First-principles data

| Crystal | Symmetry | System | Functional | Result |
|---|---|---|---|---|
| Ga₃Ir₄Mn | I4/mmm, #139 | Co_Mn, 1/4 substitution | DFT (LDA) | DOS within ~0.4 eV of EF 0.454 states/eV per atom; spin polarization near the Fermi level 5.93 %; net spin magnetisation per cell 15.89 Bohr magnetons; max. atomic spin moment ms 3.613 Bohr magnetons |
| Hf₆MnZr₂ | P6̄2m, #189 | Ta_Zr, 1/6 substitution | DFT (LDA) | DOS within ~0.4 eV of EF 1.166 states/eV per atom |